DFT results

[DFT-PBEsol] scheelite-type yttrium arsenate (space group I41/a, #88), (001) slab, slab thickness = 5.6 Å: valence band maximum below the vacuum level = 7.42 eV
[DFT (LDA)] MgSiO3 (space group R3c), (11-20) surface, 9.8 Å film: valence band maximum below the vacuum level = 6.86 eV